hybrid DFT (HSE06) gives a substitutional P impurity at the Se site in MgAl₂Se₄ (No. 121) (1 in 20) a computed HOMO-LUMO gap of 1.760 eV, a net μ_spin per cell of 1 μ_B and a maximum local spin moment of 0.466 μ_B.